Simulation summary

tetragonal Ni8Si [I4/mmm, no. 139], compare: mixture; DFT (PBEsol); GGA-PBEsol atomic volume: 10.35 Å^3/atom; PBEsol formation energy: -0.216 eV atom⁻¹; highest PBEsol on-site magnetic moment: 0.36 μ_B
triclinic ordered TiGe0.125Si0.875 [P-1, no. 2], compare: mixture; DFT (PBEsol); GGA-PBEsol atomic volume: 14.64 Å^3/atom; PBEsol formation energy: -0.823 eV atom⁻¹
rhombohedral Zr5Sc3N8 [R-3m, no. 166], compare: mixture; DFT (PBEsol); GGA-PBEsol atomic volume: 11.54 Å^3/atom; PBEsol formation energy: -2.021 eV atom⁻¹
Sc3V2Si3 [P63/mcm], compare: elements; DFT (PBEsol); GGA-PBEsol atomic volume: 15.88 Å^3/atom; PBEsol formation energy: -0.738 eV atom⁻¹; highest PBEsol on-site magnetic moment: 0.00 μ_B